* tetragonal Pd$_{2}$BaSb$_{2}$ [P4/nmm], (100) surface plane, 4.7 Å thin film: r²SCAN+SOC density of states within about 0.2 eV of the Fermi energy 0.503 states/eV per atom